First-principles data

At the optB88-vdW level, tetragonal Ge3 Pt1 Sr1 (I4mm, no. 107) shows a V/N of 21.7 Å^3/atom.
According to PBEsol, vacancy-ordered double perovskite Cs2PtCl6 (Fm-3m) has a lowest optical phonon frequency at Γ (imaginary shown as negative) of 49.29 cm-1, a mean phonon thermal conductivity κph at a temperature of 300 K of 0.485 W/mK and a κl,avg (300 K, no isotope scattering) of 0.482 W/mK.
At the PBEsol level, Pb3CdSe3Te (R3m) shows a hole effective mass mh* harmonically averaged over directions of 0.299 mₑ, a Voigt–Reuss–Hill shear modulus of 22.16 GPa, a Young's modulus (Voigt–Reuss–Hill average) of 58.60 GPa, an elastic stiffness constant C11 of 80.63 GPa and an elastic stiffness constant C12 of 41.75 GPa.
At the r²SCAN level, cubic Al4 Nb1 Zr1 (F-43m, no. 216) (+1% isotropic strain within the (001) plane) (remark: without LO-TO splitting) shows a highest-frequency Γ mode without LO–TO splitting of 512 cm-1.